DFT results

crystal  space group  system  functional  remark  electron affinity [eV]  observed
HfZrO4  Pc  (010) surface, 15.1 Å film  DFT-LDA  -  3.72  -
Cs₂TiCl₃Br₃(112̄0) slab  R3m  film thickness 7.4 Å  HSE  -  4.16  -
chalcopyrite magnesium silicon arsenide(110) slab  -  film thickness 6.3 Å  HSEsol  -  4.56  -
Al₂NP(112̄0) slab  P3m1  film thickness 5.2 Å  r²SCAN  -  3.71  -
ordered WS₀.₅Se₁.₅  C2/m  sheet, 1 monolayer  HSE06@PBE  doubtful  3.09  -
GeSc₂Te₄(100) slab  I4̄m2  film thickness 8.9 Å  GGA-PBE  -  4.16  -
ordered Sc₀.₂₅Al₀.₇₅N(112̄0) slab  P3m1  film thickness 4.8 Å  GGA-PBEsol  -  2.89  -
ordered Mg₀.₅Cd₀.₅S₀.₅Se₀.₅(112̄0) slab  P3m1  film thickness 4.2 Å  GGA-PBEsol  -  3.59  -
YSc₃InN₅(010) slab  Imm2  film thickness 4.6 Å  r²SCAN  -  2.28  -
BiSbTe₃  -  sheet  rSCAN  doubtful  4.32  -
ordered AgAl₀.₅Ga₀.₅AsI(100) slab  C2  film thickness 12.3 Å  PBEsol+D3  -  3.98  -
pyrite palladium diselenide(100) slab  -  film thickness 6.3 Å  r²SCAN  -  5.21  PdSe2 (Pbca): electron affinity = 4.35 eV (nanostructure, 10.5 nm thick nanosheet)